First-principles data

With LAK on r2SCAN geometries, we obtain for a Ga atom (bonded to 4 O; 2.89 Å from the defect) at interstitial H (charge -1; as H on metal; nearest metals Ga at 1.6 Å, Zn at 1.8 Å, Zn at 2.5 Å, Ga at 2.6 Å and Zn at 2.7 Å) in non-crystalline InGaZnO4 formed by cooling at 3 kelvin per picosecond (remark: such values missed their lab check; a learned potential made the glass; usually not the lowest form at this charge) a C_Q(⁷¹Ga) of -12.5 MHz. Calculations on a Ga atom (neighbours O at 1.87, 1.88 and 1.97 Å; H at 1.57 Å; nearest metal Ga at 3.07 Å; 1.57 Å from the defect) at interstitial H (charge -1; as H on metal; nearest metals Ga at 1.6 Å, Ga at 2.2 Å, Ga at 2.5 Å, Ga at 2.6 Å and Ga at 3.2 Å) in a-Ga2O3 with r²SCAN (remark: such values missed their lab check; a learned potential made the glass; usually not the lowest form at this charge; includes a lasting rearrangement of the glass) yield a C_Q(⁷¹Ga) of 24.6 MHz and an electric field gradient asymmetry parameter of 0.07.